Simulation summary

r2SCAN+U gives CrAl₂Ac₃O₉ (P-3m1) a net spin moment of 0.0 μ_B/atom. DFT-r2SCAN gives Sr₄NaF₁₀ (C2/m) a net spin moment of 0.1 μ_B/atom. r2SCAN+U gives NiLiK₂Cl₆ (R-3m) a net spin moment of 0.1 μ_B/atom. r2SCAN+rVV10 gives U₃Tl₂RbS₈ (R3m) a net spin moment of 0.4 μ_B/atom. DFT-r2SCAN predicts that RbLi4Ag3F12 (Im-3) has a net spin moment of 0.1 μ_B/atom. r2SCAN+rVV10 gives SnTl₂LiBr₆ (P2₁/c) a net spin moment of 0.0 μ_B/atom. DFT-r2SCAN gives Na₃Yb₂B₃O₉ (Amm2) a net spin moment of 0.0 μ_B/atom. DFT-r2SCAN predicts that IrCrSrO₆ (P312) has a net spin moment of 0.0 μ_B/atom. r2SCAN+U gives NaUO₅C (Pmn2₁) a net spin moment of 0.0 μ_B/atom. r2SCAN+U gives Ba2FeRuO6 (Fm-3m) a net spin moment of 0.0 μ_B/atom. r2SCAN+rVV10 gives VAuTe₄ (C2/m) a net spin moment of 0.0 μ_B/atom. DFT-r2SCAN gives CrFeMnSe₄ (P4₁22) a net spin moment of 0.4 μ_B/atom. r2SCAN+U+rVV10 gives CsMoCl6 (R3m) a net spin moment of 0.1 μ_B/atom. r2SCAN+U predicts that IrCu₂Ba₂O₆ (C2/m) has a net spin moment of 0.0 μ_B/atom. DFT-r2SCAN predicts that MnBi₂Na₃S₆ (C2/m) has a net spin moment of 0.3 μ_B/atom. DFT-r2SCAN gives AlY₅ (Cmmm) a net spin moment of 0.0 μ_B/atom. r2SCAN+U+rVV10 predicts that AuFeNaI₅ (C2/c) has a net spin moment of 0.0 μ_B/atom. r2SCAN+U+rVV10 predicts that MnKCl₄ (C2/c) has a net spin moment of 0.0 μ_B/atom. DFT-r2SCAN predicts that Nb2V4Mo3 (C2/m) has a net spin moment of 0.2 μ_B/atom. r2SCAN+rVV10 predicts that CuFr₃Cl₅ (I4/mcm) has a net spin moment of 0.1 μ_B/atom. DFT-r2SCAN predicts that SnVTa (I4mm) has a net spin moment of 0.0 μ_B/atom. DFT-r2SCAN gives Bi₂MoTi₆ (P-62m) a net spin moment of 0.0 μ_B/atom. r2SCAN+U+rVV10 predicts that Mn₂Ag₃Br₈ (C2/m) has a net spin moment of 0.7 μ_B/atom. r2SCAN+U gives VSrO₃ (P-1) a net spin moment of 0.0 μ_B/atom. DFT-r2SCAN predicts that Cr3GaC (Cmcm) has a net spin moment of 0.0 μ_B/atom. DFT-r2SCAN gives CoV₂Ti₂ (I4/mmm) a net spin moment of 0.0 μ_B/atom. DFT-r2SCAN predicts that LaRhPtSb2 (P4/nmm) has a net spin moment of 0.0 μ_B/atom. r2SCAN+U gives Mn₂La₂BaO₇ (I4/mmm) a net spin moment of 0.7 μ_B/atom. r2SCAN+rVV10 gives PdCu₂AgCl₈ (P2/m) a net spin moment of 0.0 μ_B/atom. r2SCAN+U predicts that NiCeBa₂O₅ (Cmc2₁) has a net spin moment of 0.0 μ_B/atom. r2SCAN+U gives Ba2Co(OH)6 (P21/c) a net spin moment of 0.0 μ_B/atom. DFT-r2SCAN gives Sr15Pd5O24 (R32) a net spin moment of 0.0 μ_B/atom.